Computed values

crystal & space group & case & method & remark & result \\
\hline
orthorhombic ordered Mg$_{0.2}$Cd$_{0.4}$Hg$_{0.4}$S & Imm2 & neutral Hg monovacancy (V$_{\mathrm{Hg}}$) (site 2 of 2), 30-atom simulation cell & HSE03 & doubtful: the moment doesn't fit the electron count, so bands are partly filled on this k-mesh & computed largest gap near E$_F$ 1.522 eV; computed E$_{LUMO}$ − E$_{HOMO}$ 0.000 eV; net spin magnetization integrated over the cell 0.755 μB; highest spin magnetic moment among all atomic sites 0.125 μB \\
(001) monoclinic Ba$_8$AuIn$_2$ surface & C2/m & 15.1 Å slab & r²SCAN & - & γ$_{surf}$ 0.46 J m⁻² \\